Simulation summary

* V₅O₈ in P-1, No. 2: r2SCAN+U cell volume per atom 10 Å3/atom
* KAuO in I4/mmm, No. 139: r2SCAN cell volume per atom 22 Å3/atom
* Sm₄Tl₃Si₂ in Cmmm, No. 65: r2SCAN cell volume per atom 26 Å3/atom
* CsPb₂SnO₆ in C2/m, No. 12: r2SCAN cell volume per atom 21 Å3/atom
* LiZnNiF₆ in Cmmm, No. 65: r2SCAN+U cell volume per atom 11 Å3/atom
* pseudo-hollandite TlCr₅S₈: r2SCAN cell volume per atom 19 Å3/atom
* BeNb₄Te₂Cl₂ in I4/mmm, No. 139: r2SCAN+rVV10 cell volume per atom 23 Å3/atom
* Li2CuAg2Al in I4/mmm: r2SCAN cell volume per atom 14 Å3/atom